First-principles data

Crystal	Method	Remark	Result
lone Ti atom adsorbed on Mo(110) with both in-plane lattice constants expanded by 1.5%	transition-state theory on RPBE with r2SCAN+rVV10's prefactor	not checked against measurements	rate per path of hopping in the easiest direction (25 °C) 8.9e+06 s⁻¹; rate per path of hopping in the easiest direction (100 °C) 1.1e+08 s⁻¹; rate per path of hopping in the easiest direction (250 °C) 2.1e+09 s⁻¹; rate per path of hopping in the easiest direction (400 °C) 1.1e+10 s⁻¹
lone Ni atom adsorbed on Ag(111) with both in-plane lattice constants expanded by 1.5%	transition-state theory on RPBE with r2SCAN+rVV10's prefactor	not checked against measurements; only a scale, as the barrier is under 3 kT	rate per path of hopping in the easiest direction (25 °C) 3.1e+11 s⁻¹; rate per path of hopping in the easiest direction (100 °C) 4.6e+11 s⁻¹; rate per path of hopping in the easiest direction (250 °C) 7e+11 s⁻¹; rate per path of hopping in the easiest direction (400 °C) 9e+11 s⁻¹
individual Pd atom on the (111) surface of Ir	transition-state theory on RPBE with r2SCAN+rVV10's prefactor	the same calculation in r2SCAN+rVV10 missed its lab check on barriers; only a scale, as the barrier is under 3 kT	rate per path of hopping in the easiest direction (400 °C) 1.1e+11 s⁻¹
individual Ir atom on the (100) surface of Pd	transition-state theory on RPBE with PBEsol's prefactor	the same calculation in r2SCAN+rVV10 missed its lab check on barriers; the slab's magnetism may be an artefact	rate per path of hopping in the easiest direction (25 °C) 3.1e-08 s⁻¹; rate per path of hopping in the easiest direction (100 °C) 0.00031 s⁻¹; rate per path of hopping in the easiest direction (250 °C) 11 s⁻¹; rate per path of hopping in the easiest direction (400 °C) 3900 s⁻¹
individual P atom on the (110) surface of Al	transition-state theory on r2SCAN+rVV10	this method missed its lab check on barriers	rate per path of hopping in the easiest direction (25 °C) 6.2 s⁻¹; rate per path of hopping in the easiest direction (100 °C) 1200 s⁻¹; rate per path of hopping in the easiest direction (250 °C) 510000 s⁻¹; rate per path of hopping in the easiest direction (400 °C) 1.4e+07 s⁻¹